DFT results

compound, case, theory, remark, lg(k_fwd/s⁻¹) at 200 °C, lg(k_fwd/s⁻¹) at 300 °C, lg(k_fwd/s⁻¹) at 400 °C
CH3CH2I(ads) → CH2CH2I(ads) + H(ads) on MeCp-covered Ir(111) (1.9 MeCp/nm²), supercell area of 1.61 nm², harmonic transition-state theory on RPBE//rev-vdW-DF2, "further bonds break past the saddle; the reactant is unbound in this method, so this means little", 7.3, 8.3, 9.0